First-principles data

hexagonal BaSnGe3O9 (P-6c2, No. 188) by r2SCAN → highest polar LO phonon frequency 911 cm⁻¹
monoclinic SnGeTe2 (Pm, No. 6), hole transport by HSE06 + spin-orbit coupling → Seebeck coefficient (1e+19 cm⁻³ doping, 300 K) 107 μV K⁻¹, Seebeck coefficient (1e+20 cm⁻³ doping, 300 K) 95 μV K⁻¹